DFT results

a-SiO₂ (4.1 OH/nm²), HfCl4 adsorbed on a full inhibitor layer of dichlorodimethylsilane (bound by SiMe2Cl2 + H* → SiC2H6Cl* + HCl; 2.8 per nm²), less one molecule per cell,, slab cell with a surface area of 1.45 nm²
functional: transition-state theory on ωB97M-V//r2SCAN+rVV10
remark: not checked against measurements; one patch of a glass that a learned potential made; the slab has a lower form; with estimated vibrations
Arrhenius activation energy for molecular desorption (250 °C): 1.01 eV
log10[k_des,mol (s⁻¹)] at 150 °C: 5.6
log10[k_des,mol (s⁻¹)] at 250 °C: 7.9
log10[k_des,mol (s⁻¹)] at 350 °C: 9.5